{"formula": "Ti₆AlGe₃", "sg": "Cmcm", "xc": "r²SCAN", "mean atomic volume [Å3/atom]": 16.2}
{"formula": "Ca2AuP", "sg": "R3m", "xc": "r2SCAN+rVV10", "mean atomic volume [Å3/atom]": 26.5}
{"formula": "Sr2W2N5", "sg": "C2/m", "xc": "r²SCAN", "mean atomic volume [Å3/atom]": 15.6}
{"formula": "CaIr₂O₆", "sg": "Pnma", "xc": "r²SCAN", "mean atomic volume [Å3/atom]": 11.7}
{"formula": "LaYPd3", "sg": "Cmcm", "xc": "r²SCAN", "mean atomic volume [Å3/atom]": 22.6}
{"formula": "La₄PtAl₁₂", "sg": "Im3̄m", "xc": "r²SCAN", "mean atomic volume [Å3/atom]": 20.9}
{"formula": "PtAl₆Si₂", "sg": "P6̄2m", "xc": "r²SCAN", "mean atomic volume [Å3/atom]": 16.1}
{"formula": "KFeCrS₃", "sg": "P2₁/m", "xc": "r²SCAN", "mean atomic volume [Å3/atom]": 20.9}